First-principles data

Formula, Space group, Method, Vibrational free energy at 50 K [meV atom⁻¹], Vibrational free energy at 100 K [meV atom⁻¹], Vibrational free energy at 200 K [meV atom⁻¹], Vibrational free energy at 298 K [meV atom⁻¹], Vibrational free energy at 600 K [meV atom⁻¹], Vibrational free energy at 1000 K [meV atom⁻¹]
In2ZrS3, "P21/m, #11", r2SCAN+rVV10, 28, 21, -3, -38, -189, -449
BaTi3(BO3)4, "C2, #5", r2SCAN+U, 96, 95, 88, 76, 6, -137
Ni2MnGa, "I4/mmm, #139", r2SCAN, 35, 33, 18, -7, -128, -346
Fe5Ni4, "I4/mmm, #139", r2SCAN, 38, 36, 22, -2, -118, -331
chalcopyrite CuInSe2, -, r2SCAN, 24, 18, -6, -42, -196, -459
CuHg2AlSe4, I-4, r2SCAN+rVV10, 25, 18, -9, -47, -207, -478
TaW7, "P4/mmm, #123", r2SCAN, 30, 27, 10, -18, -148, -380
Rb4Fe2O5, "C2/c, #15", r2SCAN+U, 43, 39, 19, -10, -138, -366
FeScIn2O6, "R3, #146", r2SCAN+U, 63, 62, 54, 38, -47, -216
SrCaFe(PO4)2, "P-1, #2", r2SCAN+U, 82, 81, 72, 56, -26, -186
CdZnSi2P4, "I-4, #82", r2SCAN, 51, 48, 36, 15, -90, -285
CaTa2O3(PO4)2, "C2/c, #15", r2SCAN, 85, 84, 76, 61, -16, -171